Calculations on the (10-13) surface of Cr2GaN (space group P63/mmc) with DFT-r2SCAN yield an E_surf of 1.73 J/m^2.
With DFT-r2SCAN, we obtain for the (10-11) surface of ScV2Re3C4 (space group P63/mmc) an E_surf of 2.76 J/m^2.
With r2SCAN+rVV10, we obtain for ZrCa2S4(111) (space group Pbam, #55) an E_surf of 0.73 J/m^2.
With DFT-r2SCAN, we obtain for the (103) surface of BaSrNi2O4 (space group I4/mmm) an E_surf of 0.75 J/m^2.
Calculations on NiSr2N2(001) (space group I4/mmm, #139) with DFT-r2SCAN yield an E_surf of 0.71 J/m^2.
With DFT-PBEsol, we obtain for Al3MnTi4(201) (space group P4/mmm, #123) an E_surf of 1.87 J/m^2.
With DFT-r2SCAN, we obtain for Ce2SrSe4(110) (space group I-42d, #122) an E_surf of 0.69 J/m^2.
With DFT-r2SCAN, we obtain for RuCrNdSrO6(11-2) (space group P2_1, #4) an E_surf of 1.48 J/m^2.
With DFT-r2SCAN, we obtain for Sn12Fe4YCa3(110) (space group Pm-3n, #223) an E_surf of 0.69 J/m^2.
With DFT-r2SCAN, we obtain for ZrScMgN3(103) (space group Imm2, #44) an E_surf of 1.31 J/m^2.
Calculations on TiPaN3(001) (space group Pnma, #62) with DFT-r2SCAN yield an E_surf of 1.58 J/m^2.
Calculations on InCdMgCuSe4(210) (space group Pc, #7) with r2SCAN+rVV10 yield an E_surf of 0.52 J/m^2.
Calculations on CuCoFe2(110) (space group P4/mmm, #123) with DFT-r2SCAN yield an E_surf of 2.13 J/m^2.
With DFT-r2SCAN, we obtain for Ca3N2(01-12) (space group R-3c, #167) an E_surf of 0.91 J/m^2.
With DFT-r2SCAN, we obtain for GaPd6V(001) (space group P4/mmm, #123) an E_surf of 1.46 J/m^2.
With r2SCAN+rVV10, we obtain for TlKBr4(101) (space group Pnna, #52) an E_surf of 0.18 J/m^2.
With DFT-r2SCAN, we obtain for the (10-13) surface of Ca3Zn2S5 (space group P3m1) an E_surf of 0.57 J/m^2.
With DFT-r2SCAN, we obtain for Al4MnY(111) (space group F-43m, #216) an E_surf of 0.82 J/m^2.
With DFT-r2SCAN, we obtain for Ir2FeMg(110) (space group Fm-3m, #225) an E_surf of 2.23 J/m^2.
Calculations on ordered Ba0.5Ca0.5AuAs(031) (space group Pnnm, #58) with r2SCAN+rVV10 yield an E_surf of 0.78 J/m^2.
With r2SCAN+rVV10, we obtain for As2TeS2(001) (space group Cmc2_1, #36) (remark: may be polar) an E_surf of 0.26 J/m^2.
Calculations on Ba2Sb2Te5(001) (space group P2_1, #4) with DFT-r2SCAN yield an E_surf of 0.27 J/m^2.
With DFT-PBEsol, we obtain for FeGe2(101) (space group I4/mcm, #140) an E_surf of 1.30 J/m^2.
With DFT-PBEsol, we obtain for Pd2Co3V(001) (space group C2/m, #12) an E_surf of 1.92 J/m^2.
With DFT-PBEsol, we obtain for Ti3BO(121) (space group Pnma, #62) an E_surf of 2.65 J/m^2.
Calculations on CoSi(210) (space group P2_1/c, #14) (treated as non-magnetic) with DFT-r2SCAN yield an E_surf of 2.20 J/m^2.
Calculations on Mn3ZnO4(100) (space group Pmm2, #25) with r2SCAN+U yield an E_surf of 1.22 J/m^2.
Calculations on ordered Mg0.25Cd0.25Zn0.5O(110) (space group I-42m, #121) with DFT-r2SCAN yield an E_surf of 1.16 J/m^2.
Calculations on the (10-10) surface of Na3SbTeSe3 (space group R3m) with r2SCAN+rVV10 yield an E_surf of 0.38 J/m^2.
Calculations on Zn2CdTeSe2(310) (space group Cmc2_1, #36) with r2SCAN+rVV10 yield an E_surf of 0.43 J/m^2.
With DFT-r2SCAN, we obtain for the (0001) surface of BaIn2Pb2Sb2 (space group R-3m) an E_surf of 0.46 J/m^2.
Calculations on the (10-17) surface of HfTiFe3Ga (space group R3m) with DFT-r2SCAN yield an E_surf of 2.38 J/m^2.